Compound & Space group & Case & Functional & Remark & Result \\
\hline
bond-breaking step that turns adsorbed Ru(C$_{2}$H$_{5}$)Cl(CO)$_{3}$ into adsorbed Ru(C$_{2}$H$_{4}$)Cl(CO)$_{3}$ plus hydrogen adatom on Al/Ru-terminated RuAl(110) & - & - & r2SCAN+rVV10//rev-vdW-DF2 & this method puts whole depositions too far uphill; a ligand is bound by another atom than usual; the slab's lower magnetic state isn't used & ΔE$_{rxn}$ (species adsorbed separately) -0.49 eV \\
BP (F-43m) with Te replacing 1.56% of the P atoms (6.7×10²⁰ cm⁻³) & - & periodic dopants in the neutral charge state, lattice vectors of the r2SCAN-relaxed undoped host, spin-orbit effects omitted & r²SCAN & not checked against measurements & number of conduction-band electrons per donor 1 \\
alpha-Al$_{2}$O$_{3}$ & - & Mg$_{Al}$–C$_{O}$, charge 0, spin 1/2, about C1 symmetry, nucleus: Al with 6 O at 1.83 to 1.98 Å, 2.88 Å from the atom with the most spin & DD-PBE0 on HSE06 geometries & the sign means little, as η is near 1 & ²⁷Al quadrupolar coupling constant 3.78 MHz \\
OH⁻-mediated Si–Ge bond scission in the SiGe model cluster Si(GeH$_{3}$)(OH)$_{2}$-GeH$_{3}$ in water & - & no explicit water beyond the model, etchant concentration 1 mol·L⁻¹, associative mechanism & ωB97M-V/C-PCM//B3LYP-D4 & this method missed its lab check; with so few waters the separated reactants lie too high, so the etchant seems too reactive & Gibbs free energy of the reactant complex relative to the separated reactants at 25 °C -80.4 kJ/mol; ΔG at 25 °C from the separated reactants to the first transition state (Si–O bond formation with hydrogen transfer) -31.2 kJ/mol; Gibbs energy change from the separated reactants to the first intermediate (adduct) at 25 °C -90.4 kJ/mol; G(INT2) − G(separated reactants) at 25 °C (bond broken, new group on the center) -131.2 kJ/mol; ΔG‡ for H transfer via TS3 measured from the separated reactants at 25 °C -111.0 kJ/mol; Gibbs free energy of the product complex relative to the separated reactants at 25 °C -155.3 kJ/mol \\
single Ti atom inserted into an amorphous SiCN:H network with 21 at.% H & - & charge state +1, ground-state site in each structural model, averaged over models & r²SCAN & the glass is a bond-switching model; the guest binds to a flaw of the glass in some cells & Bader charge on the Ti atom 1.72 e; M$_{tot}$ 1 μ_B \\
hydroxylated (-111)-oriented monoclinic HfO$_{2}$ surface with 2.3 × 10¹⁴ terminal and 2.3 × 10¹⁴ bridging OH per cm² & - & band of the bend of OH bonded to two Hf (mixed with the bend of SiH bonded to Hf and two O; the 2nd highest in wavenumber of 4 such; one mode per cell) at the reacting site after the step O-H* + SiH3(NSi2H6) → O-SiH3* + disilazane, lateral cell size 1.3 nm² & r2SCAN+rVV10 & such values missed their lab check in r2SCAN+rVV10; the product may have lower forms & harmonic normal-mode frequency 915 cm-1; harmonic frequency with H replaced by D 670 cm-1 \\
MoSi2 & I4/mmm & Hf migration by the vacancy mechanism, on Mo's site, paired with a vacancy of Mo & r²SCAN & not checked against measurements; an upper bound; activation energies built on it missed their lab check & migration barrier within the (001) plane 6.16 eV; upper limit on the migration energy for diffusion in all three dimensions 8.72 eV; E$_{saddle}$,max (solute hops) − E$_{min}$ (solute–vacancy pair) 4.15 eV \\
Ni adatom at a close-packed Nb(110) step & - & - & transition-state theory on r2SCAN+rVV10 with PBEsol's prefactor & this method missed its lab check on barriers; the slab's magnetism may be an artefact; the prefactor is assumed, and may be tenfold off & push-out rate per path for descending the step at 25 °C 220000 s⁻¹; push-out rate per path for descending the step at 100 °C 5.3e+06 s⁻¹; push-out rate per path for descending the step at 250 °C 2e+08 s⁻¹; push-out rate per path for descending the step at 400 °C 1.5e+09 s⁻¹ \\
Pd in place of one Mo atom 0.6 Å below the Si-terminated Mo3Si(110) surface & - & - & r2SCAN+rVV10 on rescaled rev-vdW-DF2 geometries & the same calculation in rev-vdW-DF2 missed its lab check on pure metals & substitutional formation energy E$_{form}$ (Pd supplied by solid palladium, Mo removed to solid molybdenum) -0.03 eV; segregation energy relative to the equivalent site 4.1 Å below the surface (negative if this site is favored) -1.43 eV \\
Zn$_{2}$SnO$_{4}$ (P$_{4122}$) with Ce/(Ce+Zn) = 3.12% (7.7×10²⁰ cm⁻³) & - & neutral periodic dopants (4 O neighbours), undoped r2SCAN lattice & r²SCAN & the same calculation in HSE06 missed its lab check; the relaxation didn't fully converge & relative shift in the optical (conductivity) effective mass caused by the spin–orbit interaction (undoped host, rigid-band model, matched electron concentration) 0.0 % \\
Al diffusion along the (11-24)[1-100] symmetric tilt grain boundary in hcp Ru & - & - & GGA-PBEsol & the same calculation in r2SCAN missed its lab check & Arrhenius activation energy for diffusion along [1-100], including any point-defect formation term 2.88 eV; Arrhenius activation energy for diffusion along [22-4-3], including any point-defect formation term 2.52 eV; change in diffusion activation energy from bulk to boundary (direction of lowest activation energy) -2.52 eV; Q$_{gb}$,min − Q$_{bulk}$ + E$_{seg}$ -3.12 eV \\
the reaction CH3CH* + O* → CH3C* + OH* on Ir(100) & - & - & harmonic transition-state theory on RPBE//rev-vdW-DF2 & - & base-10 logarithm of the per-site reverse rate constant in s⁻¹ at 300 °C and unit coverages 2.5 \\
CH3CCH3 adsorbed on Al/Cu-terminated θ-CuAl2(101) & - & - & r2SCAN+rVV10//rev-vdW-DF2 & the same calculation in rev-vdW-DF2 missed its lab check & energy of formation from CH$_{4}$(g) and H$_{2}$(g) 2.60 eV \\
cubic Sc$_{2}$O$_{3}$ & No. 206 & H$_{i}$–Mg$_{Sc}$, C1-symmetric defect with net charge 0 & PBEsol at r2SCAN's lattice & - & bond length r(H–O) in the defect centre 1.038 angstrom; H...O separation between the hydrogen of the defect and the closest acceptor it points towards 1.563 angstrom; bond length r(Mg–H) in the defect centre 2.033 angstrom \\
amorphous Ga-Zn-O with Ga:Zn = 1:2 & - & O atom (bonded to 1 Ga and 2 Zn; to 2 Ga and 2 Zn without the defect; 2.06 Å from the defect) at an O vacancy holding one H (charge +1; as H on metal; the missing O was bonded to 1 Ga and 3 Zn; nearest metals Ga at 1.8 Å, Zn at 2.3 Å, Zn at 2.4 Å, Zn at 2.5 Å and Zn at 3.6 Å) & HSE06 on r2SCAN geometries & such values missed their lab check; a learned potential made the glass & NQCC C_Q for ¹⁷O 5.47 MHz \\
hafnon (HfSiO$_{4}$) & - & Sn$_{Hf}$, M$_{tot}$ = 1 μ_B at q = -1, M$_{tot}$ = 0 μ_B at q = -2 & HISS & one charge is never the lowest (negative U) & generalised configuration coordinate offset ΔQ between the -1 and -2 charge states 2.22 amu^½ Å; largest atomic displacement between the -1 and -2 charge states 0.13 angstrom \\